wurtzite GaN (space group P63mc), Mg on Ga's site next to interstitial H, charge 0, Cs symmetry
functional: RPBE at r²SCAN's lattice
H-N bond distance at the defect site: 1.033 angstrom
H···A distance (A = nearest acceptor faced by the defect H, here N): 2.245 angstrom